Computed values

polar o-phase (Pca21) ZrO2 (001) film with 6 layers of metal ions and vacuum on both sides, polar axis c, 1×2 cell, 2 OH⁻ on the positive face and 2 H⁺ on the negative face, co-doped with 1 Al for Zr and 1 F for O per 53 Å² cell, dopants in the outermost cation layer at the positive face
functional: LDA on r2SCAN+rVV10 geometries
remark: the same calculation in r2SCAN+rVV10 missed its lab check; includes a rearrangement of a face with the dopants in the middle
energy change on moving Al from the slab center to the given site (negative if downhill): -0.925 eV per Al